a free pair of neutral titanium and molybdenum atoms (lowest electronic state found, spin-unrestricted) was studied in scalar-relativistic r²SCAN, where its total spin squared ⟨S²⟩ at an interatomic distance of 0.6 Å equals 0.00, its total spin squared ⟨S²⟩ at an interatomic distance of 0.7 Å equals 0.00, its total spin squared ⟨S²⟩ at an interatomic distance of 0.8 Å equals 0.05, its total spin squared ⟨S²⟩ at an interatomic distance of 0.9 Å equals 0.00, its total spin squared ⟨S²⟩ at an interatomic distance of 1 Å equals 0.00 and its total spin squared ⟨S²⟩ at an interatomic distance of 1.1 Å equals 0.00.
a free pair of neutral silicon and bismuth atoms (lowest electronic state found, spin-unrestricted) was studied in scalar-relativistic r²SCAN, where its total spin squared ⟨S²⟩ at an interatomic distance of 0.6 Å equals 0.76, its total spin squared ⟨S²⟩ at an interatomic distance of 0.7 Å equals 0.75, its total spin squared ⟨S²⟩ at an interatomic distance of 0.8 Å equals 0.75, its total spin squared ⟨S²⟩ at an interatomic distance of 0.9 Å equals 0.75, its total spin squared ⟨S²⟩ at an interatomic distance of 1 Å equals 0.75 and its total spin squared ⟨S²⟩ at an interatomic distance of 1.1 Å equals 0.76.